DFT results

- HfZrO₄ (HZO) (space group Pc, monoclinic), complex of a C substitutional on O and a Ti substitutional on Hf (C_O–Ti_Hf), polar orthorhombic phase, Hf and Zr in alternate (001) planes, charge +1, spin 1/2, on the O site with 2 Hf and 1 Zr at a mean 2.11 Å, about C1 symmetry, nucleus: Ti with 6 O at 1.96 to 2.33 Å and 1 C at 2.02 Å, part of the defect, 2.02 Å from the atom with the most spin: r²SCAN on HSE06 geometries (remark: this charge is never the stable one) integrated spin magnetization in the atom's Voronoi volume -0.034 electrons
- monoclinic hafnia, complex of an In substitutional on Hf and a N substitutional on O (In_Hf–N_O), charge +3, spin 1/2, on the O site with 3 Hf at a mean 2.08 Å, about C1 symmetry, nucleus: Hf with 7 O at 2.03 to 2.31 Å, 3.1 Å from the atom with the most spin: PBEsol on HSE06 geometries integrated spin magnetization in the atom's Voronoi volume 0.012 electrons